{"compound": "Li₂AgTcCl₈", "space_group": "No. 12", "method": "r2SCAN", "energy above the hull (EAH) [meV atom⁻¹]": 41, "atomisation energy per atom [eV per atom]": 3.11, "crystal density [g cm⁻³]": 2.95}